polar orthorhombic (Pca21) Hf0.5Zr0.5O2 with Be on 3.12% of the cation sites and compensating vacancies on 1.56% of the O sites, (001) film at +2% biaxial strain, one quasi-random Zr16Hf15BeO63 cell, single domain, axis 1 the long one and 3 along the polarization as counted from fluorite | DFT (LDA) (remark: not checked against measurements) | out-of-plane d33,f of a substrate-clamped film -5.79 pm/V
HF/β-Ga2O3(010) (reconstructed, initially bare, HF coverage 5.1 nm⁻²), reaction HF(g) → HF(surface, split or whole), 1.37 nm² cell | r²SCAN+rVV10 (remark: not checked against measurements; a rebuilt layer, which a real surface needn't reach) | average reaction energy from zero to this coverage -2.11 eV | avg. reaction energy, initial coverage 2.9 nm⁻², final coverage as stated -1.86 eV